Task: estimate the DFT (PBE) result for Pd₂PtCo₃O₆ (C2/m, No. 12) (at 2.5 GPa).
Answer: density of electronic states g(E) within roughly 0.4 eV on either side of the Fermi level 0.303 states/eV per atom

Q: What does MACE-MPA-0 (machine-learned potential) give for BaCuNiP2 (I-4m2)?
A: The K_0 is 72 GPa.

Task: estimate the LDA (VWN) result for SnPtS₄ (C2/m, No. 12) (+3% biaxial strain in the (001) plane).
Answer: hole effective mass (harmonic mean over directions) 0.716 mₑ

Task: estimate the DFT (PBE) result for Ba₂TiSnO₆ (P4/mmm, No. 123) (-2.4% biaxial strain in the (100) plane) (remark: doubtful).
Answer: effective mass of electrons 0.70 mₑ

Task: estimate the DFT (PBEsol) result for Pt₄Bi₇Sb (R3, No. 146) (+1.6% biaxial strain in the (0001) plane).
Answer: cell length a 9.543 angstrom, unit-cell edge length c 11.53 angstrom, calculated density 12.96 g/cm^3, mean nearest-neighbour distance 2.759 angstrom, smallest first-neighbour distance of antimony 2.711 angstrom and distance from antimony to the furthest atom in its first coordination sphere 2.973 angstrom

Task: estimate the DFT (PBEsol) result for Co2NiSi6 (P-3m1) (at 2 GPa).
Answer: density of electronic states g(E) within roughly 0.2 eV on either side of the Fermi level 0.216 states/eV per atom

Q: What does CHGNet 0.3.0 (machine-learned potential) give for Si3Ge5 (P-43m)?
A: The lowest zone-center optical phonon frequency (negative if imaginary) is -26.53 cm-1.

Task: estimate the DFT (PBE) result for rutile TiO2 (P42/mnm) (+1.5% biaxial strain in the (001) plane, other dimensions held).
Answer: mean nearest-neighbour distance 1.967 angstrom, smallest first-neighbour distance of oxygen 1.967 angstrom and distance from oxygen to the furthest atom in its first coordination sphere 2.044 angstrom

Q: What does PBE0@PBE give for Ga3Al2Sb5 (Imm2)?
A: The calculated E_g (direct) is 1.666 eV.
In experiments on Al0.4Ga0.6Sb (alloy, F-43m), the band gap is 1.16 eV (300 K, cast ingot, p-type 8.6e17 to 2.8e18 cm-3, optical).

Task: estimate the DFT (LDA) result for LiHgAs₃O₆ (R3, No. 146).
Answer: effective mass of electrons 0.84 mₑ

Q: What does MS2 give for La₃AlN (Pm3̄m, No. 221) (on the lattice of Er3AlN)?
A: The density of electronic states g(E) within roughly 0.2 eV on either side of the Fermi level is 0.474 states/eV per atom.

Q: What does DFT (PBEsol) give for Cu₂CdSnS₄ (CCdTS) (I4̄2m, No. 121) (on the lattice of Cu2CdSnSe4)?
A: The lowest zone-center optical phonon frequency (negative if imaginary) is 59.98 cm-1.

Task: estimate the DFT (PBEsol) result for AgCu₂Sn (Amm2, No. 38) (+0.75% biaxial strain in the (100) plane) (remark: doubtful).
Answer: mean in-plane stress σ_∥ (positive = tensile) 0.818 GPa

Q: What does DFT (r2SCAN) give for FeCr₂Se₄ (C2/m, No. 12) (-3% biaxial strain in the (010) plane)?
A: The density of electronic states g(E) within roughly 0.2 eV on either side of the Fermi level is 0.922 states/eV per atom, the E_strained − E_unstrained is 20.44 meV atom⁻¹ and the mean in-plane stress σ_∥ (positive = tensile) is -6.909 GPa.

Task: estimate the PET-MAD-S 1.6 (machine-learned potential) result for LaYV2O8 (I-4m2) (+1.12% shear strain between [110] and [001]).
Answer: E_strained − E_unstrained 0.214 meV atom⁻¹ and shear stress σ_s 0.434 GPa

Task: estimate the DFT (PBE) result for MoNiSi (F-43m) (on the lattice of TaNiSi).
Answer: density of electronic states g(E) within roughly 0.2 eV on either side of the Fermi level 0.850 states/eV per atom, mean magnitude of the group velocity on the Fermi surface 1.868 10⁵ m/s, degree of spin polarisation around E_F 27.67 % and largest on-site spin moment 1.190 μ_B